Simulation summary

formula & space group & system & theory & result \\
\hline
Tb5AsSe5 & C2/m & - & r2SCAN+rVV10 & density 7.38 g/cm³; E$_{hull}$ (compound itself excluded from the hull) -10 meV/atom; DOS at E$_F$ 0.27 per eV per atom \\
(001)-oriented Si$_2$Se surface & Cmcm & - & r²SCAN & work function 4.86 eV \\
Cs$_3$BP$_2$ & C2/c & - & r²SCAN & ΔH$_f$ -0.58 eV atom⁻¹ \\
Cu2MoO5 & C2/m & - & Boltzmann equation in r2SCAN+U & relative contribution of phonon coherences to the lattice thermal conductivity at 300 K (BTE, r2SCAN+U) 23.09 %; mean phonon Γ/ω (r2SCAN+U, 300 K) 5.1 % \\
MgCdTe2 & P-4m2 & - & HSE & ΔH$_f$ -0.82 eV atom⁻¹ \\
Y$_2$Ge$_2$O$_7$ & P$\bar{1}$ & - & r²SCAN & shear modulus of elasticity 51 GPa; modulus of elasticity in tension 133 GPa \\
Sc$_2$Co$_3$Cu & R$\bar{3}$m & - & r²SCAN & density 6.51 g/cm³; E$_{hull}$ (compound itself excluded from the hull) -5 meV/atom; cohesive energy (E$_{coh}$) 4.63 eV atom⁻¹; DOS at E$_F$ 0.54 per eV per atom \\
Li$_2$SnSiS$_4$ & I$\bar{4}$2m & - & r2SCAN+rVV10 & V/N 19.6 Å³/atom \\
Sr$_3$InIrO$_6$ & R$\bar{3}$c & gap: G0W0, wavelength: 248, period: 100, width: 30, height: 150 & r2SCAN with the gap of G₀W₀@r2SCAN, with independent particles & film refractive index at 248 nm 2.25; thin-film extinction coefficient (k) at λ = 248 nm 0.35 \\
CuBC4N4 & P-43m & - & r²SCAN & shear modulus of elasticity 7 GPa; modulus of elasticity in tension 21 GPa \\
BaNb2O6 & Pmma & - & r²SCAN & r2SCAN electronic dielectric constant 5.25 \\
Mg$_3$BN$_3$ & P6$_3$cm & temperature: 900, bands: hse06, carriers: holes, doping: 19 & AMSET without the carriers' screening of phonons (r2SCAN's bands fitted to HSE06's, with spin-orbit coupling) & AMSET hole drift mobility at T = 900 K 1 cm²/(V s); μ$_h$ (AMSET, 900 K, second-best axis) 1 cm²/(V s); polar optical phonon (POP) fraction of intrinsic hole scattering at 900 K 94 %; polar optical phonon scattering rate of holes in the pure crystal at 900 K 811.2 per ps; AMSET-calculated mobility at 900 K for a hole concentration of 10¹⁹ cm⁻³ 1 cm²/(V s); p-type conductivity at p = 10¹⁹ cm⁻³ and 900 K (AMSET) 1 S/cm \\